Simulation summary

At the HSE06 ΔSCF on r2SCAN geometries level, a Zn atom (neighbours O at 1.99, 2.08, 2.14 and 2.21 Å; H at 1.72 Å; nearest metal In at 3.05 Å; 1.72 Å from the defect) at an O vacancy holding one H (charge -1; as H on metal; the missing O was bonded to 2 Ga and 1 Zn; nearest metals Ga at 1.9 Å, Zn at 2.1 Å, Ga at 2.7 Å, Ga at 3.1 Å and Zn at 3.4 Å) in amorphous InGaZnO4 (remark: not checked against measurements; a learned potential made the glass; it may ionize in a larger cell; metals trap two of the electrons, and in HSE06 such forms are almost never as stable as charge +1; without the cell's charged background, about 0.2 eV higher per unit of positive charge) shows a core-level Zn 2p binding-energy shift (relative to its element's mean in the defect-free film) of 0.13 eV.